Compound & Case & Functional & Remark & Result \\
\hline
O$_3$ on suspended monolayer hexagonal BN & 0.74 intact molecules per nm² & r²SCAN+rVV10 & not checked against measurements & adsorption energy (negative if bound) -0.26 eV \\
AlMe3 adsorbed on InP(100)-(2×2), ending in P dimers with one H each & 0.72 intact molecules per nm² & r²SCAN+rVV10 & not checked against measurements; counts from the monomer, though the vapour can be largely dimers; at best metastable, as a reacted form is lower in r2SCAN+rVV10 & adsorption energy (negative if bound) -1.11 eV \\
hexafluorobutadiene adsorbed on fluorinated β-Ga2O3(010), with 2.9 terminal F and 8.7 bridging F per nm² & coverage 0.73 per nm², intact & r²SCAN+rVV10 & not checked against measurements; the surface is metastable, as it has a lower form & adsorption energy (negative if bound) -1.01 eV \\
HCl adsorbate on non-crystalline Ta$_2$O$_5$ with an areal density of 4.7 OH groups per nm² & 0.79 intact molecules per nm² & r²SCAN+rVV10 & not checked against measurements; one small patch, and a learned potential made the glass; the surface is metastable, as it has a lower form; at best metastable, as a reacted form is lower in r2SCAN+rVV10 & adsorption energy (negative if bound) -0.48 eV \\
AlMe2Cl adsorbed on hydroxylated wurtzite ZnO(0001), with 5.6 bridging OH per nm² & coverage 0.92 per nm², intact & RPA@PBEsol//r²SCAN+rVV10 & not checked against measurements; the slab has an unscreened polarization field; counts from the monomer, though the vapour can be largely dimers; at best metastable, as a reacted form is lower in r2SCAN+rVV10; a bond of the surface opens & adsorption energy (negative if bound) -2.86 eV \\
CF$_3$/fluorinated m-HfO$_2$($\bar{1}$11) (18.3 F nm⁻²) & 0.76 intact molecules per nm² & rev-vdW-DF2//r²SCAN+rVV10 & not checked against measurements; the surface is metastable, as it has a lower form & adsorption energy (negative if bound) -0.17 eV \\
InEt3 adsorbed on amorphous InGaZnO4 with 6.9 OH per nm² & 0.86 intact molecules per nm² & r²SCAN+rVV10 & not checked against measurements; one small patch, and a learned potential made the glass; the surface is metastable, as it has a lower form & adsorption energy (negative if bound) -1.56 eV \\
NH$_2$ adsorbate on a bare α-Al$_2$O$_3$(0001) slab & 0.73 intact molecules per nm² & r²SCAN+rVV10 & not checked against measurements & adsorption energy (negative if bound) -1.72 eV \\
SiF$_3$CH$_3$ on Si-terminated hexagonal MoSi$_2$(10$\bar{1}$1) & - & rev-vdW-DF2 & this method missed its lab check & adsorption energy E$_{ads}$ (negative = bound) -0.31 eV; formation energy (gas-phase reference states: CH$_4$, SiH$_4$, HF, H$_2$) -4.18 eV \\
HF on the (101) surface of α-cristobalite SiO$_2$ carrying 4.9 Si–CH$_3$ groups per nm² & 0.61 intact molecules per nm² & r²SCAN+rVV10 & not checked against measurements & adsorption energy (negative if bound) -0.47 eV \\
Si$_2$H$_6$ adsorbed on the Mo(110) surface precovered with 6.2 × 10^14 Br atoms/cm² & surface cell area 1.12 nm² & RPBE//rev-vdW-DF2 & the same calculation in rev-vdW-DF2 missed its lab check on clean surfaces; an adsorbed state may be short-lived; only a state on top of the layer, and a chemisorbed one may have been missed; it may split as it lands & adsorption energy E$_{ads}$ (negative = bound) 0.23 eV \\
SiH$_3$ adsorbed on Ru(0001)-(2×2)-O with 0.25 ML O in hcp hollows & 0.99 intact molecules per nm² & r²SCAN+rVV10 & not checked against measurements; at best metastable, as a reacted form is lower in r2SCAN+rVV10 & adsorption energy (negative if bound) -3.24 eV \\
CH$_3$ adsorbate on Al$_3$Ta(110), Al-terminated & - & optB88-vdW//rev-vdW-DF2 & the same calculation in rev-vdW-DF2 missed its lab check & adsorption energy E$_{ads}$ (negative = bound) -2.14 eV; formation energy w.r.t. CH$_4$(g) + H$_2$(g) 0.27 eV \\
Al(C$_2$H$_5$)$_2$F adsorbate on Al$_3$Ti(110), Al-terminated & - & r²SCAN+rVV10//rev-vdW-DF2 & the same calculation in rev-vdW-DF2 missed its lab check; some starts fell apart, so it may be short-lived & adsorption energy E$_{ads}$ (negative = bound) -1.54 eV; formation energy relative to Al(s), CH$_4$(g), HF(g) and H$_2$(g) 0.28 eV \\
atomic O adsorbed on hydroxylated hexagonal La2O3(0001), with 10.0 OH per nm² & coverage 0.83 per nm² & r²SCAN+rVV10 & not checked against measurements; one of several forms of this termination; the surface is metastable, as it has a lower form; a bond of the surface opens & adsorption energy (negative if bound) -1.60 eV; E$_{ads}$ (vs. ½ O$_2$) 1.23 eV \\
adsorbed SiH$_4$ on hydroxylated anatase-TiO$_2$(001), 4.7 terminal OH/nm² & 0.78 intact molecules per nm² & RPA+rSE@PBEsol//r²SCAN+rVV10 & not checked against measurements; the real surface's reconstruction is left out & adsorption energy (negative if bound) -0.28 eV \\